Simulation summary

Task: estimate the r2SCAN meta-GGA result for Lu3Ge4 in Cmcm.
Answer: Re(ε) at 633 nm 3.7 and imaginary part of the dielectric constant at a wavelength of 633 nm 23